Within r²SCAN with HSE06 band edges, an O_i center in Ba4Ti3O10 (Fmm2) is found to have a transition level above valence band (+2/0) of 0.35 eV. Ca6MnO8 (Fm-3m) was studied in r²SCAN + SOC, where its orbital moments (spins along c, Mn) equals -0.014 μB and its orbital moments (spins along a, Mn) equals -0.014 μB. Within r²SCAN + SOC, Co2Pt3 (I4/mmm) is found to have a magnetic anisotropy constant of 1.04 MJ/m³, a magnetic anisotropy energy of 0.22 meV per magnetic atom, a magnetic anisotropy field of 3.0 T, a magnetic hardness parameter of 1.29 and a bound on the energy product of 156 kJ/m³. Cu2MnTiS4 (I-42m) was studied in r²SCAN + SOC, where its orbital moments (spins along [110], Mn) equals 0.004 μB and its orbital moments (spins along c, Mn) equals 0.005 μB. Within r²SCAN + SOC, Y2Ni2Pt5Cu (P4/mbm) is found to have a magnetic anisotropy constant of 0.041 MJ/m³ and a magnetic anisotropy energy of 0.021 meV per magnetic atom. Within r²SCAN + SOC, MnNi5Ge (P4/mmm) is found to have an orbital moments (spins along c, Mn) of 0.016 μB and an orbital moments (spins along a, Mn) of 0.016 μB. Ni2Sc2O7 (Fd-3m) was studied in HSE06 + SOC, where its undoped conductivity over relaxation time (900 K) equals 6.6e-05 ×10¹⁸ per Ω m s. Within r²SCAN, FeAl2Si2 (C2/m) is found to have an electrons per atom (filled shells, Fe 3d) of 7.3, a band centre from the Fermi level (filled shells, Fe 3d) of -1.92 eV, an electrons per atom (filled shells, Al 3p) of 2.0, a band centre from the Fermi level (filled shells, Al 3p) of -5.02 eV, an electrons per atom (filled shells, Si 3p) of 2.9 and a band centre from the Fermi level (filled shells, Si 3p) of -4.56 eV.